Simulation summary

compound	space group	case	method	remark	result
GaAs	F-43m	Frank partial of interstitial type, Burgers vector 1/3⟨111⟩, line along ⟨110⟩, fault plane (111), core structure: 5/7 ring, with every atom fourfold, dipole array with cores 20 Å apart	dielectric-dependent r²SCAN hybrid on r²SCAN geometries	the same calculation in HSE06 missed its lab check; the cell has little or no gap, so it may not be converged; an electronic state is unsure; bands overlap or are partly filled	E_HOMO − E_VBM(bulk) over both dislocation cores, with bulk E_g = 1.37 eV 0.57 eV; lowest unoccupied level relative to the bulk VBM (over both cores, bulk band gap 1.37 eV) 0.73 eV
hydrolysis of the Si–O bond in the SiO2 cluster model Si(OSiH3)(OH)F-OSiH3 by H2O in aqueous solution	-	pure water, 3 explicit water molecules added, via the associative pathway	LC-ωPBE-D3(BJ)/SMD//B3LYP-D4	this method missed its lab check; the change with temperature is unreliable	log₁₀(k_TST/s⁻¹) per bond (pure H₂O, 80 °C) 3.1; log₁₀(k_TST/s⁻¹) per bond (pure H₂O, 160 °C) 3.3
monoclinic HfO2	-	W_i, charge +3, spin 1/2, about C1 symmetry, nucleus: W with 7 O at 2.03 to 2.28 Å and 1 Hf at 2.52 Å, part of the defect and with the most spin	r²SCAN on HSE06 geometries	-	site spin magnetisation (Voronoi-cell integration) 0.600 electrons
α-cristobalite SiO2(101) surface with 4.9 single silanol groups per nm²	-	band of the skeletal bend at CH bonded to two C (mixed with the C-C stretch of CH bonded to two C; skeletal bend at C bonded to two C and Si; the higher in wavenumber of 2 such; one mode per cell) at the reacting site after the step O-H* + SiPh(OMe)3 → O-SiPh(OMe)2* + MeOH, A_cell = 1.6 nm²	r²SCAN+rVV10	the product may have lower forms	contribution of the assigned motion to the band 47 %
interstitial H in amorphous Ga2O3	-	-	HISS	a learned potential made the glass; leaves out levels buried in the valence band	site-to-site standard deviation of the filled Kohn-Sham H level, q = -1 0.28 eV
gas-phase dissociative ionization e⁻ + BH2(NMe3) → BH(NMe3)⁺ + H + 2 e⁻	-	-	PBE0-D3(BJ)//ωB97X-D3(BJ)	not checked against measurements	thermochemical onset at 0 K 9.72 eV
gaseous RuMeCl2	-	name: dichloro(methyl)ruthenium	PBE0-D3(BJ)//ωB97X-D3(BJ)	not checked against measurements; a ground state's spin is unsure	AIE 9.08 eV
surface reaction SiH3SiH2SiH2(a) → SiH3SiH2(a) + SiH2(a) on (Sc,Si)-terminated ScSi(010) in the c < a < b axis convention	-	-	rev-vdW-DF2	-	d(Si–Si) at the saddle point for the bond being cleaved 2.84 Å; magnitude of the TS imaginary frequency with the slab atoms held fixed 132 1/cm; net adsorbate charge at the transition state from Bader analysis -1.54 e; ΔZPE‡ (forward) -0.06 eV
zinc-blende SiC	-	V_Si, 3C polytype, charge -1, spin 3/2, about Td symmetry, nucleus: Si with 4 C at 1.88 to 1.89 Å, 4.65 Å from the atom with the most spin, mean of 12 alike	hybrid DFT (HSE06)	the isotropic part lacks core polarization	isotropic ²⁹Si hyperfine parameter A_iso -1.14 MHz; b(²⁹Si) (A∥ = a + 2b) -0.30 MHz
Si-terminated (112) slab of tetragonal MoSi2 with Ru substituted at one Si site 2.5 Å below the surface	-	-	rev-vdW-DF2	this method missed its lab check on pure metals	substitutional formation energy E_form (Ru supplied by solid ruthenium, Si removed to solid silicon) 2.02 eV; impurity segregation energy, E(this site) − E(same site type 4.4 Å deep) -0.51 eV
the gas-phase silylation MoH2Cp2 + SiH4 → MoH(SiH3)Cp2 + H2	-	-	transition-state theory with Eckart tunneling on PW6B95-D3(BJ)//ωB97X-D3(BJ)	not checked against measurements	log10 of the high-pressure-limit rate constant (cm³ molecule⁻¹ s⁻¹) at 100 °C -39.8; log10 of the high-pressure-limit rate constant (cm³ molecule⁻¹ s⁻¹) at 200 °C -34.3; log10 of the high-pressure-limit rate constant (cm³ molecule⁻¹ s⁻¹) at 300 °C -30.7; log10 of the high-pressure-limit rate constant (cm³ molecule⁻¹ s⁻¹) at 400 °C -28.2
gas-phase reaction Mo(MeCp)(CO)(NO) + Si(OH)2(OSiH3)2 → MoH(OSi(OH)(OSiH3)2)(MeCp)(CO)(NO)	-	second reactant: a molecular model of a geminal silanol; surface modeled: silica	transition-state theory with Eckart tunneling on ωB97M-V//ωB97X-D3(BJ)	not checked against measurements; overstated, as the saddle lies below the reactants	log10 P_rxn (per collision, T = 100 °C, high-pressure limit) -4.4; log10 P_rxn (per collision, T = 200 °C, high-pressure limit) -5.2; log10 P_rxn (per collision, T = 300 °C, high-pressure limit) -5.7; log10 P_rxn (per collision, T = 400 °C, high-pressure limit) -6.0